Calculated properties

compound; symmetry; method; remark; relative total energy (C2221 phase taken as zero) [meV per atom]
SiSe₂; P3̄m1; MACE-MPA-0 (machine-learned potential); doubtful: it includes the strain energy of another functional's geometry; 4.39